Simulation summary

We ran r2SCAN on Fe4Au [I4/m] and found that its DOS at EF with SOC is 0.57 per eV per atom.
When TaRh6Ga5 [Cmmm] is calculated with r2SCAN, the DOS at EF with SOC is 0.31 per eV per atom.
When BaIr2As2 [I4/mmm] is calculated with r2SCAN, the DOS at EF with SOC is 0.55 per eV per atom.
When La4RhPt [C2/c] is calculated with r2SCAN, the DOS at EF with SOC is 0.99 per eV per atom and the atomisation energy per atom including spin-orbit effects is 5.01 eV/atom.
We ran r2SCAN on TlMo6S8 [R-3] and found that its DOS at EF with SOC is 0.67 per eV per atom.
We ran r²SCAN+rVV10 on LaAc2ThP4 [P2/m] and found that its DOS at EF with SOC is 0.24 per eV per atom.
When CsCr5Te8 [C2/m] is calculated with r²SCAN+rVV10, the DOS at EF with SOC is 0.24 per eV per atom.
We ran r2SCAN on Ni2MnTe3 [C2/m] and found that its DOS at EF with SOC is 0.66 per eV per atom.
We ran r²SCAN+rVV10 on BiSb [Imm2] and found that its DOS at EF with SOC is 0.04 per eV per atom.
We ran r2SCAN on Ti2PTe [R3m] and found that its DOS at EF with SOC is 0.65 per eV per atom.
When Ti8MoBi2 [C2/m] is calculated with r2SCAN, the DOS at EF with SOC is 0.60 per eV per atom.
When CaAuZn2 [Cmcm] is calculated with r2SCAN, the DOS at EF with SOC is 0.47 per eV per atom.